Calculations on an In atom (bonded to 6 O; to 5 O without the defect; 3.38 Å from the defect) at an O vacancy (charge 0; the missing O was bonded to 1 In and 3 Zn; nearest metals Zn at 1.3 Å, Zn at 1.5 Å, Zn at 2.1 Å, In at 2.6 Å and In at 3.4 Å) in In-Zn-O in the amorphous phase (In:Zn at. ratio 1:5) with r2SCAN (remark: such values missed their lab check, which had only other elements; a learned potential made the glass; includes a lasting rearrangement of the glass) yield a ¹¹⁵In quadrupolar coupling constant C_Q of -111 MHz and an asymmetry ηQ of the quadrupole coupling tensor of 0.81. Calculations on an In atom (bonded to 5 O and 1 H; to 6 O without the defect; 2.12 Å from the defect) at an O vacancy holding one H (charge +1; as H on metal; the missing O was bonded to 3 In and 1 Zn; nearest metals In at 2.1 Å, In at 2.2 Å, In at 2.6 Å, Zn at 3.3 Å and In at 3.4 Å) in In-Zn-O in the amorphous phase (In:Zn at. ratio 5:1) with r2SCAN (remark: such values missed their lab check, which had only other elements; a learned potential made the glass; the sign means little, as η is near 1) yield a ¹¹⁵In quadrupolar coupling constant C_Q of -221 MHz and an asymmetry ηQ of the quadrupole coupling tensor of 0.91. Calculations on an In atom (bonded to 5 O; 3.34 Å from the defect) at an O vacancy holding one H (charge +1; as H on metal; the missing O was bonded to 3 In; nearest metals In at 1.7 Å, In at 2.0 Å, In at 3.3 Å, Zn at 3.5 Å and In at 3.6 Å) in In-Zn-O in the amorphous phase (In:Zn at. ratio 2:1) with HSE06 on r2SCAN geometries (remark: such values missed their lab check, which had only other elements; a learned potential made the glass; includes a lasting rearrangement of the glass) yield a ¹¹⁵In quadrupolar coupling constant C_Q of -227 MHz. Calculations on an In atom (bonded to 6 O; 3.13 Å from the defect) at interstitial H (charge -1; as a hydroxyl; nearest metals Zn at 2.4 Å, Zn at 2.6 Å, Ga at 2.7 Å, In at 2.7 Å and In at 3.0 Å) in amorphous In-Ga-Zn oxide (In:Ga:Zn = 3:2:1) with HSE06 on r2SCAN geometries (remark: such values missed their lab check, which had only other elements; a learned potential made the glass; metals trap two of the electrons, and in HSE06 such forms are almost never as stable as charge +1; includes a lasting rearrangement of the glass) yield a ¹¹⁵In quadrupolar coupling constant C_Q of 222 MHz.